First-principles data

Within HSE, the (110) facet of tetragonal Ag1 Cu5 Zn4 [P4/mmm, #123] (thickness t = 8.3 Å) (remark: doubtful: it includes the strain energy of another functional's geometry) is found to have a surface energy per unit area of 1.1 J/m^2. Within GGA-PBEsol, the (10-10) facet of hexagonal Mg2 Tl1 [P-62m, #189] (thickness t = 14.1 Å) is found to have a surface energy per unit area of 0.7 J/m^2. V_Ba⁰ in tetragonal Au1 Ba2 Ge3 In4 [P-4m2, #115] (30-atom supercell, referenced to the pure elements) was studied in HSE (remark: doubtful: it includes the strain energy of another functional's geometry), where its defect formation enthalpy ΔHf equals 2.8 eV. orthorhombic Gd1 Lu1 O3 [Pnma, #62] was studied in PBEsol+SOC, where its total magnetic moment per atom equals 1.4 μB/atom. Li_Mn in tetragonal As1 Cs1 Mn1 [P4/nmm, #129] (1 out of 8) was studied in GGA-PBEsol, where its max. atomic spin moment ms equals 3.348 Bohr magnetons. Within HSE, Te_W in rhombohedral Ba3 O9 W2 [R-3c, #167] (1 out of 4) is found to have a substitution energy E_sub of 5.0 eV. Within r²SCAN, a neutral V vacancy in Zr2Ti2VN5 [R-3m] (40-atom cell) is found to have an average nearest-neighbor outward relaxation at the defect site of 0.066 Å and a max. displacement of host atoms of 0.103 Å. Within LDA, the (001) facet of tetragonal V1 W2 [I4/mmm, #139] (thickness t = 13.9 Å) is found to have an E_vac − EF of 3.9 eV.